Formula	System	Functional	Shortest bond length from Ta to the ligand's O [Å]	Longest bond length from Ta to the ligand's O [Å]	Shortest bond length from Ta to hydroxide [Å]	Longest bond length from Ta to hydroxide [Å]
aqueous species Ta(O₂)(OH)₅²⁻	distorted pentagonal bipyramidal, singlet, ligand bound by 2 O; ligand, in any protonation state: peroxide	B3LYP-D4/C-PCM with no outer waters	2.025	2.032	2.040	2.064